Computed values

Task: estimate the B3LYP-D4/C-PCM with no outer waters result for the [Sb(C2H3O2)(OH)5]⁻ anion in water (octahedral, singlet, ligand bound by 1 carboxyl O; ligand, in any protonation state: acetate).
Answer: highest normal-mode frequency (harmonic) 3776 1/cm

Q: What does B3LYP-D4/C-PCM with no outer waters give for the aqueous [Zr(C4H5NO4)(OH)2(H2O)2] complex (distorted pentagonal bipyramidal, singlet, ligand bound by 1 amine N and 2 carboxyl O; ligand, in any protonation state: L-aspartate)?
A: The highest normal-mode frequency (harmonic) is 3831 1/cm.

Task: estimate the B3LYP-D4/C-PCM with no outer waters result for aqueous [Fe(C2H3O2)3(H2O)3] (octahedral, sextet, ligand bound by 3 carboxyl O; ligand, in any protonation state: acetate).
Answer: highest normal-mode frequency (harmonic) 3785 1/cm

Q: What does B3LYP-D4/C-PCM with no outer waters give for the aqueous [Zn(C5H7O2)2(H2O)2] complex (octahedral, singlet, ligand bound by 4 carbonyl O; ligand, in any protonation state: acetylacetonate)?
A: The highest normal-mode frequency (harmonic) is 3835 1/cm.

Task: estimate the B3LYP-D4/C-PCM with no outer waters result for the [Ru(C2H3N3)2(H2O)4]²⁺ complex in water (octahedral, singlet, ligand bound by 2 ring N, protonated at ring N ×2; ligand, in any protonation state: 1,2,4-triazole).
Answer: highest normal-mode frequency (harmonic) 3814 1/cm

Task: estimate the B3LYP-D4/C-PCM with no outer waters result for the [Ca(C6H5O7)(OH)(H2O)3]²⁻ dianion in the aqueous phase (distorted capped trigonal prismatic, singlet, ligand bound by 1 alcohol OH and 2 carboxyl O, protonated at coordinated alcohol O; ligand, in any protonation state: citrate).
Answer: highest normal-mode frequency (harmonic) 3856 1/cm

Task: estimate the B3LYP-D4/C-PCM with no outer waters result for the [Y(C2O4)2(H2O)4]⁻ anion in water (dodecahedral, singlet, ligand bound by 4 carboxyl O; ligand, in any protonation state: oxalate).
Answer: highest normal-mode frequency (harmonic) 3838 1/cm

Q: What does B3LYP-D4/C-PCM with no outer waters give for Co(H2PO4)2(H2O)4⁺ (aq) (octahedral, singlet, ligand bound by 2 phosphoryl O, protonated at phosphoryl O ×4; ligand, in any protonation state: phosphate)?
A: The highest normal-mode frequency (harmonic) is 3772 1/cm.

Task: estimate the B3LYP-D4/C-PCM with no outer waters result for the aqueous [Mg(C2H4NO2)(OH)(H2O)3] complex (octahedral, singlet, ligand bound by 1 amine N and 1 carboxyl O; ligand, in any protonation state: glycinate).
Answer: highest normal-mode frequency (harmonic) 3840 1/cm